Calculations on SrAl2Se4 [Cccm] with r²SCAN yield a mass per unit volume of 4.00 g cm⁻³, a decomposition energy ΔEd (compound minus competing phases) of -80 meV per atom and an energy of cohesion of 4.20 eV/atom.
Calculations on Rb2KGdI6 [C2] with an estimate of Ce³⁺'s light (r2SCAN+U ΔSCF and a learned potential's force constants) yield an estimated ΔE_Stokes(Ce³⁺) of 0.08 eV and an estimated spectral width of each of the two luminescence bands of trivalent cerium at 300 K of 111 meV.
With r2SCAN+U+rVV10, we obtain for InMoO3 [P21/m] a heat of formation of -1.78 eV/atom.
Calculations on iodyl disulfate [P21/c] with G0W0 with the Bethe-Salpeter equation (from r2SCAN) yield a calculated optical energy gap from BSE on top of G0W0 of 3.92 eV, a lowest direct excitonic transition energy from G₀W₀ and the Bethe–Salpeter equation of 3.93 eV and a calculated exciton binding energy Eb accounted for in the optical band gap of 1.45 eV.
Calculations on a (001)-oriented surface of MgNiSi2 [P21/m] (slab: large) with the study of adsorption in BEEF-vdW (on RPBE's structures) yield a BEEF-vdW ensemble uncertainty in the H adsorption energy of 0.05 eV.
Calculations on Li2MgSiSe4 [Pmn21] with TASK yield a calculated direct–fundamental bandgap difference (TASK) of 0.01 eV.
With r²SCAN, we obtain for the (001) surface of Ca2Al3Ge [Cm] a surface energy per unit area of 0.75 J/m².
Calculations on a (100)-oriented surface of Nb2O2F3 [C2/c] with the study of adsorption in BEEF-vdW (on RPBE's structures) yield a BEEF-vdW ensemble uncertainty in the H adsorption energy of 0.21 eV.
Calculations on RbHgAs [P63/mmc] with r2SCAN+rVV10 yield a heat of formation of -0.45 eV/atom.
With r²SCAN, we obtain for a (101)-oriented surface of NaAu4Cd2 [I4/mmm] a vacuum work function of 3.75 eV.
With r2SCANh, we obtain for ZrTi3In2N2 [P3m1] a calculated Eg of 0.00 eV.
With r²SCAN, we obtain for Y7CdZr8N16 [P-1] an average volume per atom of 13.1 A^3/atom.